crystal, symmetry, system, functional, remark, result
delafossite PdCoO2, R-3m, "Pt substituting for Pd, 25% Pt", DFT-PBEsol, -, density of states within about 0.4 eV of the Fermi level 0.287 states/eV per atom
Al12NiRu, Amm2, "neutral Ru-on-Al antisite (Ru_{Al}) (next to 10 Al and 1 Ru), 42-atom simulation cell", DFT-HSE06, -, density of states within about 0.4 eV of the Fermi level 0.298 states/eV per atom
CuGa4Ir3Sr2, P-4m2, -, BEEF-vdW, -, density of states within about 0.4 eV of the Fermi level 0.464 states/eV per atom
CoScSi2Ti, C2/m, -, vdW-DF3-opt2, -, density of states within about 0.4 eV of the Fermi level 0.664 states/eV per atom
Ag3AuTi4Zn8, I4/mmm, -, DFT-PBEsol, -, density of states within about 0.4 eV of the Fermi level 0.921 states/eV per atom
InNZr2 MAX phase, -, "Pb substituting for In (Pb_{In}), 1 out of 8", r²SCAN+SOC, -, density of states within about 0.4 eV of the Fermi level 0.395 states/eV per atom
In5PdY3, P31m, "neutral In interstitial (In_{i}), 27-atom simulation cell", DFT-HSE06, doubtful: a label or description may not fit the structure that was computed, density of states within about 0.4 eV of the Fermi level 0.330 states/eV per atom
Zr4O4Te3S, Cm, -, rev-vdW-DF2, -, density of states within about 0.4 eV of the Fermi level 0.249 states/eV per atom; energy of mixing from ZrOTe and ZrOS in the P63mc structure 25.15 meV/atom
AsCuPd5, P4/mmm, "neutral Pd-on-Cu antisite (Pd_{Cu}), 28-atom simulation cell", DFT-HSE06, -, density of states within about 0.4 eV of the Fermi level 0.371 states/eV per atom
AuBa2Mg, R3m, "Zn substituting for Mg (Zn_{Mg}), 1 out of 7", DFT-r2SCAN, -, density of states within about 0.4 eV of the Fermi level 0.929 states/eV per atom
Al2CuTi3, P2/m, "Co substituting for Cu (Co_{Cu}), 1 out of 4", DFT-r2SCAN, -, density of states within about 0.4 eV of the Fermi level 0.917 states/eV per atom
Ga5Ta6, P63/mmc, -, optPBE-vdW, -, density of states within about 0.4 eV of the Fermi level 0.444 states/eV per atom
Cu2Ge2Mg2Y, R-3m, "Sb substituting for Ge (Sb_{Ge}), 1 out of 8", DFT (LDA), -, density of states within about 0.4 eV of the Fermi level 0.238 states/eV per atom
TiPt4Se5Te5, P3m1, "Br substituting for Te (site 2 of 5), 1 in 15", HSE06+D3(BJ), -, density of states within about 0.4 eV of the Fermi level 0.269 states/eV per atom; spin polarisation near the Fermi level 16.31 %; net spin moment of the cell 0.427 μB; largest spin moment on one atom 0.197 μB
Ca2Cu4Ga2La, C2/m, "neutral Ca-site vacancy (V_{Ca}), 27-atom simulation cell", DFT-HSE06, -, density of states within about 0.4 eV of the Fermi level 0.426 states/eV per atom
InPd2Sr, P63/mmc, -, DFT-PBEsol, -, density of states within about 0.4 eV of the Fermi level 0.458 states/eV per atom